DFT results

Crystal & Space group & Theory & Remark & Formation energy from the elements [eV/atom] & experimental value \\
\hline
Ag5PS4 & Cmc21, No. 36 & GGA-PBEsol & - & -0.08 & - \\
calcium selenogallate & I-4, No. 82 & DFT-LDA & - & -0.96 & - \\
W2Mo2STe7 & Cm, No. 8 & DFT-LDA & doubtful: it includes the strain energy of another functional's geometry & -0.29 & - \\
SnGe4Si & P3m1, No. 156 & r²SCAN & - & 0.07 & - \\
BeZnS2 & R-3m & SevenNet-0 (machine-learned potential) & - & -0.51 & - \\
InGaSTe & Pm, No. 6 & r²SCAN & doubtful: it includes the strain energy of another functional's geometry & -0.51 & - \\
Ba2PbMoO6 & P4/mmm, No. 123 & revPBE & doubtful: it includes the strain energy of another functional's geometry & -1.88 & - \\
In3GaBi4 & P-43m & PET-MAD-S 1.6 (machine-learned potential) & - & -0.07 & - \\
Nb2CN & P3m1, No. 156 & PET-OMAD-S (machine-learned potential) & doubtful: it relaxed to a cell whose proportions differ from the given one's by over 8% & -0.44 & - \\
CdZn3O4 & P-4m2, No. 115 & GGA-PBE & - & -1.31 & - \\
germanium telluride & P63/mmc, No. 194 & r²SCAN & - & 0.07 & GeTe (R3m): formation enthalpy -7.8 kcal/mol (298 K) \\
Ti2Ru4PtAl3 & R3m, No. 160 & PET-OMat-S (machine-learned potential) & - & -0.85 & - \\
Pt2GeSi & Pmn21, No. 31 & WC & doubtful: it includes the strain energy of another functional's geometry & -0.60 & - \\
In2SiO5 & Pnma, No. 62 & PBE+D4 & - & -1.99 & - \\
PbGe2SnTe5 & P3m1, No. 156 & rev-vdW-DF2 & - & -0.15 & - \\
BaMnPSb & I4/mmm, No. 139 & revPBE & doubtful: it includes the strain energy of another functional's geometry & -0.69 & - \\